DFT results

r2SCAN-D4//ωB97X-D3(BJ) predicts that gaseous O2CH (name: the neutral radical of the formato ligand) (remark: this method's mean absolute error is over its lab check's limit) has an adiabatic electron affinity E_ea of 3.20 eV.